[DFT-r2SCAN] monoclinic (P21/c) ZrO2 with Nb on 3.12% of the cation sites and N on 1.56% of the anion sites, stress-free, one quasi-random Zr31NbO63N cell (remark: not checked against measurements): energy above the polar orthorhombic phase (Pca2_1) = -52.9 meV per formula unit
[HSE06 on r²SCAN+rVV10 geometries] antipolar orthorhombic (Pbca) HfO2 with Nd on 6.25% of the cation sites and compensating vacancies on 1.56% of the O sites, stress-free, one quasi-random Hf30Nd2O63 cell (remark: not checked against measurements): energy above the polar orthorhombic phase (Pca2_1) = -9.2 meV per formula unit
[r²SCAN+rVV10] nonpolar orthorhombic Pbcn polymorph of HfO2 at an Pb cation fraction of 9.38% and a compensating O-vacancy site fraction of 4.69%, zero pressure, one Hf29Pb3O61 SQS (remark: not checked against measurements): energy above the polar orthorhombic phase (Pca2_1) = 72.9 meV per formula unit
[HSE06 on r²SCAN+rVV10 geometries] non-polar orthorhombic (Pbcn) Hf0.5Zr0.5O2 with W on 6.25% of the cation sites and charge-compensating vacancies on 3.12% of the cation sites, zero pressure, one Zr15Hf14W2O64 SQS (remark: not checked against measurements): energy above the polar orthorhombic phase (Pca2_1) = 18.8 meV per formula unit
[r²SCAN+rVV10] antipolar orthorhombic Pbca HfO2 with cation fractions of 12.5% lutetium and 12.5% tantalum, zero pressure, one Hf24Lu4Ta4O64 SQS (remark: not checked against measurements): energy above the polar orthorhombic phase (Pca2_1) = -18.4 meV per formula unit
[DFT-r2SCAN] P21/c monoclinic HfO2 with cation-site Nb (3.12%) and anion-site N (1.56%), zero pressure, one Hf31NbO63N SQS (remark: not checked against measurements): energy above the polar orthorhombic phase (Pca2_1) = -65.3 meV per formula unit
[DFT-r2SCAN] Ti-doped tetragonal Hf0.5Zr0.5O2 (P42/nmc) with 3.12% of the cation sites substituted, zero pressure, one Zr16Hf15TiO64 SQS (remark: the same calculation in r2SCAN+rVV10 missed its lab check): energy above the polar orthorhombic phase (Pca2_1) = 47.8 meV per formula unit
[r²SCAN+rVV10] antipolar orthorhombic (Pbca) Hf0.5Zr0.5O2 with La on 12.5% of the cation sites, Si on 6.25% of the cation sites and compensating vacancies on 3.12% of the O sites, stress-free, one quasi-random Hf13Zr13La4Si2O62 cell (remark: not checked against measurements): energy above the polar orthorhombic phase (Pca2_1) = -2.5 meV per formula unit